Task: estimate the DFT-PBEsol result for the (100) surface of matlockite-type BaFI (space group P4/nmm) (11.5 Å thick layer).
Answer: specific surface energy 0.37 J/m^2